Calculated properties

Calculations on a single Ru adatom on one layer of pseudomorphic Rh on Cu(111) with PBEsol (remark: not checked against measurements; functionals disagree on its spin; the added element's arrangement is assumed) yield a lowest hopping diffusion barrier of 0.204 eV.
Calculations on a single Mo adatom on Ru(0001) under 3% of biaxial compression with RPBE (remark: not checked against measurements) yield a lowest hopping diffusion barrier of 0.521 eV.
Calculations on an isolated Ru adatom on W(110) with 25% Si in the top layer with r2SCAN+rVV10 (remark: not checked against measurements; the added element's arrangement is assumed) yield a lowest hopping diffusion barrier of 1.131 eV and an adatom–surface atom exchange barrier, Eex of 0.575 eV.